Simulation summary

Calculations on the reaction RuO(dmpd)* → RuO* + dmpd* on Ru(10-15) (dmpd: 2,4-dimethylpentadienyl) with r²SCAN+rVV10//rev-vdW-DF2 (remark: the same calculation in rev-vdW-DF2 missed its lab check) yield an ETS − EIS, with the adsorbed reactant as initial state of 0.24 eV.